Computed values

compound & symmetry & system & method & remark & result \\
\hline
tetragonal AgAl$_{2}$S$_{4}$ & P$\bar{4}$2m & ε$_{biax}$ = +1% in the (001) plane & PET-OMat-S (machine-learned potential) & - & strain energy 1.016 meV atom⁻¹; average in-plane normal stress (+ tensile, − compressive) 0.723 GPa \\
orthorhombic Fe$_{4}$CoNi$_{3}$ & Fmm2 & - & MEAM (force field) & not the ground state & G$_{Hill}$ 68.05 GPa; Hill-averaged Young's modulus 181.6 GPa; largest normal-mode wavenumber at the simulation cell's Brillouin-zone center 305.7 cm⁻¹; Voigt-Reuss-Hill Poisson ratio ν$_{VRH}$ 0.335; aggregate compressional wave velocity V$_{P}$ 5.759 km/s; shear sound speed (polycrystalline) 2.871 km/s \\
orthorhombic ordered K$_{0.5}$Na$_{0.5}$CuS & Pmma & Cm atomic arrangement with 57% mixed pairs & PET-OMat-S (machine-learned potential) & - & bulk modulus 46 GPa \\
hexagonal VNbC$_{2}$ & P$\bar{6}$m2 & under an applied pressure of 5 GPa & HSE & - & calculated band gap E$_{g}$ 0.00 eV \\
monoclinic C$_{2}$As$_{2}$F$_{12}$N$_{2}$Te$_{4}$ & P2$_{1}$/c & under an applied pressure of 2 GPa & HSE06+D3(BJ) & - & electron effective mass m* 1.68 m₀ \\
monoclinic SnGeO$_{3}$ & P2$_{1}$/m & - & SCAN+rVV10 & doubtful & electron effective mass m* 0.49 m₀ \\
triclinic C$_{6}$H$_{4}$S$_{4}$ & P$\bar{1}$ & under an applied pressure of 1.5 GPa & MGGAC & - & calculated band gap E$_{g}$ 2.03 eV \\
trigonal IrNi$_{4}$Ag & P3m1 & - & HISS & - & electronic density of states near the Fermi level (within about 0.2 eV) 0.316 states/eV per atom; spin polarization near E$_{F}$ -27.09 %; largest atomic spin magnetic moment 1.275 μB \\
C5H3IN2O2 & P1 & at 4 GPa & r2SCAN+D3(BJ)-ATM+SOC & doubtful & electron effective mass m* 2.30 m₀ \\
monoclinic Ga$_{2}$AlAsSe$_{3}$ & Cm & - & PET-MAD-S 1.6 (machine-learned potential) & - & ΔH$_{f}$ -0.71 eV per atom \\
Ni3Pt4Cu & P4/mmm & - & r²SCAN & - & elastic constant C$_{13}$ 188.6 GPa; elastic constant C$_{33}$ 276.6 GPa; elastic constant C$_{44}$ 123.1 GPa; largest atomic spin magnetic moment 1.014 μB; Voigt-Reuss-Hill Poisson ratio ν$_{VRH}$ 0.323; aggregate compressional wave velocity V$_{P}$ 4.670 km/s \\
monoclinic Co$_{4}$NiCu$_{5}$ & Cm & - & GGA-PBEsol & - & lattice constant a 9.156 Å; lattice parameter b 2.450 Å; lattice parameter c 9.695 Å; volumetric mass density 9.355 g/cm3; average nearest-neighbor distance ⟨d$_{NN}$⟩ 2.425 Å; angle between the a and c axes of the conventional cell 92.49 degrees \\
trigonal In$_{2}$Ge$_{2}$O$_{5}$ & P$\bar{3}$m1 & - & HSE & - & calculated band gap E$_{g}$ 1.02 eV \\
cubic TiNi$_{4}$Au & F$\bar{4}$3m & under an applied pressure of 10 GPa & r²SCAN & - & lattice constant a 6.553 Å; volumetric mass density 11.32 g/cm3; average nearest-neighbor distance ⟨d$_{NN}$⟩ 2.450 Å \\
rhombohedral CsBiS$_{2}$ & R3m & constrained to the CsBiSe$_{2}$ lattice & DFT-LDA & - & G$_{Hill}$ 17.41 GPa; Hill-averaged Young's modulus 42.67 GPa; elastic constant C$_{11}$ 52.71 GPa; elastic constant C$_{12}$ 12.40 GPa; elastic constant C$_{13}$ 11.32 GPa \\
cubic ScPd$_{2}$Sb & Fm$\bar{3}$m & - & MACE-MPA-0 (machine-learned potential) & without LO-TO splitting & highest phonon wavenumber at q = 0 (without LO–TO splitting) 170 cm⁻¹ \\